First-principles data

DFT (r2SCAN) run on amorphous form of InGaZnO4, O atom (of a hydroxyl; neighbours Ga at 1.89 Å (which has 4 O), Zn at 2.03 Å (4 O); H at 0.984 Å; 0.98 Å from the defect) at interstitial H (charge +1; as a hydroxyl; nearest metals Ga at 2.3 Å, Ga at 2.4 Å, Zn at 2.6 Å, Zn at 2.6 Å and Ga at 2.9 Å) (remark: such values missed their lab check; a learned potential made the glass) finished: ¹⁷O quadrupole coupling C_Q (eQV_zz/h) = 7.53 MHz, EFG tensor asymmetry = 0.38
HSE06 on r²SCAN geometries run on a-InGaZnO (In:Ga:Zn = 2:1:1), O atom (bonded to 4 In; 3.78 Å from the defect) at an O vacancy (charge +2; the missing O was bonded to 1 In and 2 Ga; nearest metals Ga at 2.3 Å, In at 2.5 Å, Ga at 2.6 Å, In at 3.1 Å and In at 3.6 Å) (remark: such values missed their lab check; a learned potential made the glass) finished: ¹⁷O quadrupole coupling C_Q (eQV_zz/h) = 2.80 MHz